Calculated properties

[r2SCAN+SOC] GaVHf (Imma): orbital moments (spins along b, Hf) = -0.029 μB, orbital moments (spins along a, Hf) = -0.015 μB, orbital moments (spins along a, V) = -0.086 μB
[r2SCAN+SOC] AgPd9Cr2 (P4/mmm): orbital moments (spins along c, Cr) = 0.026 μB, orbital moments (spins along a, Cr) = 0.030 μB
[r2SCAN+SOC] Au3Co2Zr3 (P-62m): orbital moments (spins along c, Co) = 0.028 μB
[r2SCAN+SOC] VZrS4 (C2/m): orbital moments (spins along [1 0 0.93], V) = -0.028 μB
[r2SCAN+SOC] rubidium hexafluororuthenate(V) (RbRuF6) (R-3m): orbital moments (spins along c, Ru) = -0.027 μB, orbital moments (spins along a, Ru) = -0.029 μB
[r2SCAN+SOC] Hf2Co2Zn3 (C2/m): orbital moments (spins along [1 0 −0.44], Hf) = -0.003 μB, orbital moments (spins along [1 0 −0.44], Co) = 0.063 μB, orbital moments (spins along b, Hf) = -0.008 μB
[r2SCAN+SOC] Pt6PdNi5 (Immm): orbital moments (spins along b, Pd) = 0.013 μB, orbital moments (spins along a, Pd) = -0.018 μB
[r2SCAN+SOC] CuMnTeSe (R3m): orbital moments (spins along b, Mn) = 0.019 μB, orbital moments (spins along b, Te) = 0.028 μB, orbital moments (spins along [1 0.50 0.95], Cu) = 0.003 μB, orbital moments (spins along [1 0.50 0.95], Mn) = 0.014 μB, orbital moments (spins along [1 0.50 0.95], Te) = 0.015 μB
[r2SCAN+SOC] Cu2MnSc3 (P4/mmm): orbital moments (spins along a, Mn) = 0.007 μB, orbital moments (spins along c, Mn) = 0.009 μB
[r2SCAN+SOC] Fe3Hf2Ge (P63/mmc): orbital moments (spins along c, Hf) = -0.045 μB, orbital moments (spins along c, Ge) = 0.000 μB, orbital moments (spins along a, Hf) = -0.054 μB, orbital moments (spins along a, Ge) = -0.003 μB
[r2SCAN+SOC] FeCrSc (C2/m): orbital moments (spins along [0.65 0 1], Sc) = -0.001 μB, orbital moments (spins along [0.65 0 1], Fe) = 0.049 μB, orbital moments (spins along b, Sc) = -0.007 μB, orbital moments (spins along b, Fe) = 0.043 μB
[r2SCAN+SOC] PtNiCo2 (Pmma): orbital moments (spins along a, Ni) = 0.026 μB, orbital moments (spins along a, Pt) = 0.106 μB, orbital moments (spins along c, Ni) = 0.009 μB, orbital moments (spins along c, Pt) = 0.104 μB
[r2SCAN+SOC] Al6Ga2Mn (P-62m): orbital moments (spins along c, Mn) = 0.015 μB, orbital moments (spins along a, Mn) = 0.019 μB
[r2SCAN+SOC] AuRhFe (Cmcm): orbital moments (spins along a, Fe) = 0.042 μB, orbital moments (spins along a, Rh) = 0.057 μB, orbital moments (spins along c, Fe) = 0.042 μB, orbital moments (spins along c, Rh) = 0.053 μB
[r2SCAN+SOC] CrAl3S6 (R3): orbital moments (spins along [−0.10 1 −0.08], Cr) = -0.015 μB, orbital moments (spins along [1 0.93 0.61], Cr) = -0.014 μB
[r2SCAN+SOC] Mn2IrSi (I-4m2): orbital moments (spins along b, Ir) = 0.028 μB, orbital moments (spins along b, Si) = -0.001 μB, orbital moments (spins along [1 0 0.35], Si) = -0.002 μB
[r2SCAN+SOC] In2FeSc6 (P-62m): orbital moments (spins along c, Fe) = 0.047 μB, orbital moments (spins along a, Fe) = 0.045 μB
[r2SCAN+SOC] Ir5MnSc6 (Cmmm): orbital moments (spins along a, Mn) = 0.018 μB, orbital moments (spins along b, Mn) = 0.014 μB
[r2SCAN+SOC] Co5Hf4Sc (P4/mmm): orbital moments (spins along c, Sc) = 0.001 μB
[r2SCAN+SOC] HfVPt6 (P4/mmm): orbital moments (spins along c, V) = 0.040 μB, orbital moments (spins along a, V) = 0.011 μB
[r2SCAN+SOC] IrNi2Cr (P4/mmm): orbital moments (spins along c, Ir) = 0.121 μB, orbital moments (spins along a, Cr) = -0.004 μB, orbital moments (spins along a, Ni) = 0.018 μB, orbital moments (spins along a, Ir) = 0.124 μB
[r2SCAN+SOC] triiron aluminide (Fe3Al) (P63/mmc): orbital moments (spins along c, Fe) = 0.052 μB, orbital moments (spins along a, Fe) = 0.055 μB
[r2SCAN+SOC] FeCo2Ni9 (P4/mmm): orbital moments (spins along c, Fe) = 0.053 μB, orbital moments (spins along a, Fe) = 0.053 μB
[r2SCAN+SOC] Fe2Sr2O5 (Pbam): orbital moments (spins along a, Fe) = 0.018 μB, orbital moments (spins along c, Fe) = 0.019 μB